First-principles data

| compound | space group | case | functional | substitution energy [eV] |
|---|---|---|---|---|
| Mg₃IrGa₃Ge₂ | P31m, trigonal | antimony dopant on a germanium site (Sb_Ge), 1 in 6 | r2SCAN | -0.03 |